DFT results

Q: What does r2SCAN on r2SCAN+rVV10 geometries give for a C atom (in a molecule with no bond to the surface; bonded to H, 2 C and Ru; one of 5 alike) of intact adsorbed (2,4-dimethylpentadienyl)(ethylcyclopentadienyl)ruthenium on α-cristobalite SiO2(101) slab with single (Q3) silanols at a coverage of 4.9 nm⁻² (adsorbed at an areal density of 0.61/nm²)?
A: The Bader effective charge of carbon in the ground state is -0.14 e, the Bader atomic charge q(C) in the core-hole final state, hole charge counted is -1.22 e, the gain in QTAIM electron population of the adsorbate due to the core hole (exaggerates the charge transfer) is 0.05 and the initial-state ΔBE(C 1s) range across like atoms (max − min) is 0.14 eV.